First-principles data

α-cristobalite SiO2(101) with 4.9 single silanols per nm², reaction B-O-H* + SiH3(NiPr2) → B-O-SiH3* + HNiPr2 (next cycle's ligand exchange; following O-H* + BCl3 → O-BCl2* + HCl and then O-BCl2* + H2O → O-BCl(OH)* + HCl and then O-BCl(OH)* + H2O → O-B(OH)2* + HCl; the grafted B is bonded to one O of the surface), 1.63 nm² cell | rev-vdW-DF2//r2SCAN+rVV10 (remark: r2SCAN+rVV10 missed its lab check on barriers) | ΔE‡ relative to the adsorbed reactants 0.18 eV | transition-state energy relative to the separated reactants -0.54 eV | back-reaction barrier from the surface-bound products 0.33 eV | overall energy barrier including desorption (largest rise from any state to a subsequent one) 0.35 eV
H-saturated Si(100)-2×1 (two H per dimer, one on each Si), reaction Si-H* + WCl5 → Si-WCl4* + HCl (ligand exchange on a hydrogen-ended surface), 1.18 nm² supercell | HSE06-D3(BJ)//r2SCAN+rVV10 with a ωB97M-V cluster correction (remark: not checked against measurements) | ΔE‡ relative to the adsorbed reactants 1.13 eV | transition-state energy relative to the separated reactants 0.17 eV | back-reaction barrier from the surface-bound products 0.58 eV | overall energy barrier including desorption (largest rise from any state to a subsequent one) 1.13 eV
germanium (100) surface in the 2×1 reconstruction with one hydrogen atom at each end of every dimer, etch step (*Ge)GeH3 + *Ge-H → *Ge + *Ge + GeH4(g) (GeH4 leaving, with a neighbour's H; once the site has reacted with 2 H2), 1.28 nm² surface cell | HSE06-D3(BJ)//r2SCAN+rVV10 (remark: r2SCAN+rVV10 missed its lab check on barriers) | activation energy barrier 1.55 eV | overall energy barrier (largest increase from any state to a subsequent one, including desorption) 1.59 eV
Ge(001)-(2×1):Cl, reaction GeCl2(g) + Cl* → GeCl3* (insertion in a surface bond) at a surface Sn atom next to Ge, 2.56 nm² surface cell | HSE06-D3(BJ)//r2SCAN+rVV10 (remark: not checked against measurements) | activation energy with respect to the adsorbed reactant 0.32 eV | transition-state energy relative to the separated reactants -0.18 eV | barrier for the reverse reaction 0.73 eV | overall energy barrier (largest rise from any state to a later one) 0.32 eV